r2SCAN run on tetragonal Y₂Ga₂Ge₂N [I4/mmm, tetragonal], under 5 GPa finished: cell volume per atom = 17.8 Å3/atom
WC run on rhombohedral KInF₃ [R3, rhombohedral] finished: cell volume per atom = 19.0 Å3/atom